Simulation summary

Compound, Space group, System, Theory, Remark, Result
polar Pca2₁ phase of ZrO2 with 3.12 cat.% Sr and compensating vacancies on 1.56% of O sites, -, "(111) film at +2% biaxial strain, one quasi-random Zr31SrO63 cell, uniform polarization reversal with the polar and spacer layers swapping roles", DFT-r2SCAN, not checked against measurements, "polarization reversal barrier 28.7 meV per formula unit; end-point energy difference of the switching path (final minus initial) at fixed dopant arrangement 11.6 meV per formula unit; c-axis spontaneous polarization, half the polarization change on switching 41.5 μC/cm²"
Al-Ni compound Al3Ni, Pnma, stoichiometric crystal, RPBE + transition-state theory with r2SCAN vibrations, the same calculation in r2SCAN missed its lab check on diffusion in compounds; leaves out a mechanism that could be faster; a lower path may exist, "Ea of the formula-unit net-transport diffusivity (not tracer) at 300 °C, ∥ a 2.33 eV; base-10 logarithm of the formula-unit diffusion coefficient for net, non-tracer transport parallel to a, in cm²/s, at 100 °C -31.3; base-10 logarithm of the formula-unit diffusion coefficient for net, non-tracer transport parallel to a, in cm²/s, at 300 °C -20.3; base-10 logarithm of the formula-unit diffusion coefficient for net, non-tracer transport parallel to a, in cm²/s, at 400 °C -17.3"
N occupying the oxygen site in a-InGaZnO4, -, "at an O site originally bonded to Ga at 1.86 Å, Zn at 1.97 Å, In at 2.21 Å", DFT-HSE06, "a learned potential made the glass; not checked against measurements, and a related check on crystals missed; a single hole may be bound too weakly; one site in one model", transition level ε(1+/0) measured down from the CBM 0.44 eV; transition level ε(0/1-) measured down from the CBM 0.97 eV; transition level ε(1+/0) measured from the VBM 2.21 eV; transition level ε(0/1-) measured from the VBM 1.68 eV
"MoSi2(10-11) surface reaction MoO2Cl2* → MoOCl2* + O* (hexagonal crystal structure, Si-terminated slab)", -, -, optB88-vdW//rev-vdW-DF2, "the same calculation in rev-vdW-DF2 missed its lab check; the barrier may be too low, as DFT didn't follow the whole path", forward activation barrier from the adsorbed reactant 0.97 eV; saddle-point energy with respect to the gaseous reactant -2.35 eV
beta-Si3N4, -, "Re(Si), net spin 1 μB at charge -4 and 2 μB at charge -5, in a metastable form at charge -5", DD-r2SCAN, one charge is never the lowest (negative U); an unsure charge correction, mass-weighted displacement ΔQ between charge states -4 and -5 4.04 amu^½ Å; largest shift in atomic position between the relaxed -4 and -5 charge states 0.51 Å
"SiCl4 adsorbed on Si(100)-(2×1), with one NH2 and one H on each dimer, and every NH2 on the same side of the row", -, "coverage 0.85 per nm², intact", RPA@PBEsol//r2SCAN+rVV10, not checked against measurements, "electronic adsorption energy ΔE_ads, exothermic negative -0.26 eV"
polar Pca2₁ phase of HfO2 with 6.25 cat.% Ba and compensating vacancies on 3.12% of O sites, -, "stress-free, one quasi-random Hf30Ba2O62 cell, uniform polarization reversal with oxygen crossing the cation planes, through Pbcm", DFT-r2SCAN, not checked against measurements, "polarization reversal barrier 147.6 meV per formula unit; end-point energy difference of the switching path (final minus initial) at fixed dopant arrangement 0.0 meV per formula unit; c-axis spontaneous polarization, half the polarization change on switching 62.9 μC/cm²"
wurtzite GaN with Zn on 8.33% of the cation sites and Si on 8.33% of the cation sites, -, "stress-free, one quasi-random Ga40Zn4Si4N48 cell", r2SCAN+rVV10, -, average Born effective charge of Ga perpendicular to the c axis 2.65 e; mean BEC of Ga along c 2.78 e; average Born effective charge of Zn perpendicular to the c axis 1.86 e; mean BEC of Zn along c 2.01 e; average Born effective charge of Si perpendicular to the c axis 3.16 e; mean BEC of Si along c 3.29 e
amorphous indium gallium zinc oxide with an atomic ratio of In:Ga:Zn = 2:1:3, -, "O atom (bonded to 1 In, 1 Ga and 1 Zn; 3.61 Å from the defect) at interstitial H (charge +1; as a hydroxyl; nearest metals Zn at 2.3 Å, In at 2.3 Å, Zn at 2.4 Å, Ga at 2.7 Å and Zn at 3.0 Å)", DFT-r2SCAN, "not checked against measurements; a learned potential made the glass; without the cell's charged background, about 0.2 eV higher per unit of positive charge; with the core hole its sign may differ", "initial-state chemical shift of the O 1s binding energy from its mean in the defect-free film 0.51 eV; ΔEB(O 1s, initial state) with respect to the same site in the defect-free cell 0.12 eV"
polar Pca2₁ phase of Hf0.5Zr0.5O2 with 12.5 cat.% Ga and compensating vacancies on 3.12% of O sites, -, "(111) film at 0% biaxial strain, one quasi-random Hf14Zr14Ga4O62 cell, single domain, axis 1 the long one and 3 along the polarization as counted from fluorite", DFT-r2SCAN, not checked against measurements; the polar phase is strongly distorted, C44 70 GPa; C55 51 GPa; C66 83 GPa
polar orthorhombic ZrO2 (space group Pca2_1) with 6.25% of the cations replaced by Gd and 6.25% by Nb, -, "stress-free, one quasi-random Zr28Gd2Nb2O64 cell, uniform polarization reversal with oxygen crossing the cation planes, through Pbcm", r2SCAN+rVV10, not checked against measurements, "polarization reversal barrier 119.9 meV per formula unit; end-point energy difference of the switching path (final minus initial) at fixed dopant arrangement 0.9 meV per formula unit; c-axis spontaneous polarization, half the polarization change on switching 66.3 μC/cm²"
polar orthorhombic (Pca21) Hf0.5Zr0.5O2 with Ge on 6.25% of the cation sites and Ti on 6.25% of the cation sites, -, "stress-free, one quasi-random Hf14Zr14Ge2Ti2O64 cell, single domain, axis 1 the long one and 3 along the polarization as counted from fluorite", DFT-HSE06, not checked against measurements; the polar phase is strongly distorted; functionals disagree widely, piezoelectric stress constant e33 -3.11 C/m²